First-principles data

Ba2Pd6CuP(10-10) [R-3m], 7.8 Å thick film
functional: r2SCAN meta-GGA
electron work function: 3.56 eV